Calculated properties

We ran r2SCAN, for the best-conducting or the mean polarisation on Sr₂InGe (P2₁/m, monoclinic) (remark: above a zero of ε1 at 0.81 eV that is too damped to count) and found that its lowest plasmon energy (best-conducting or mean polarization) is 11.46 eV.
When Y2Mn5Co12 (R-3m) (wavelength: 633, thickness: 10) is calculated with r2SCAN, for the best-conducting or the mean polarisation, the lowest plasmon energy (best-conducting or mean polarization) is 8.52 eV.
When Nb₂CuAl₃ (P4₃32, cubic) is calculated with r2SCAN, for the best-conducting or the mean polarisation (remark: above a zero of ε1 at 0.75 eV that is too damped to count), the lowest plasmon energy (best-conducting or mean polarization) is 18.30 eV.
We ran r2SCAN, for the best-conducting or the mean polarisation on V2BC (Cmcm) (remark: above a zero of ε1 at 1.04 eV that is too damped to count) and found that its lowest plasmon energy (best-conducting or mean polarization) is 12.01 eV.